r2SCAN+rVV10 gives a manganese dopant on a titanium site in GaNb6Ti (space group Amm2) (1 out of 4) a D(E) averaged from about 0.4 eV below to about 0.4 eV above EF of 0.967 states/eV per atom. vdW-DF3-opt1 gives a thin film exposing the (110) face of Al5RhRu4 (parent-cubic {310} orientation, thickness of about 9 Å, with replacement of the outermost aluminum by indium) a D(E) averaged from about 0.2 eV below to about 0.2 eV above EF of 0.856 states/eV per atom. HLE17 gives NbWMo (space group C2/m) a D(E) averaged from about 0.2 eV below to about 0.2 eV above EF of 0.538 states/eV per atom. PET-OMat-S (machine-learned potential) gives the (100) surface of Rb2PtAs2 (space group Cmcm) (13.2 Å film) a surface energy of 0.2 J/m2. hybrid DFT (HSE06) gives a (110)-oriented NiPdPt3Fe5 surface (space group P4mm) (3.8 Å thick film) a spin polarisation near the Fermi level of -43.51 % and a largest local magnetic moment (spin contribution) of 3.529 μ_B. r2SCAN+rVV10 predicts that Mn substituting for Nb (site 2 of 4) in TiTaNb6 (space group Amm2) (1 in 24) has a D(E) averaged from about 0.4 eV below to about 0.4 eV above EF of 1.293 states/eV per atom. HISS predicts that delta-Al3Pd2 (space group P-3m1) has a D(E) averaged from about 0.4 eV below to about 0.4 eV above EF of 0.190 states/eV per atom. hybrid DFT (HSE06) predicts that a (110)-oriented AlPdPtMg surface (space group F-43m) (8.7 Å thick film) has a work function of 4.5 eV.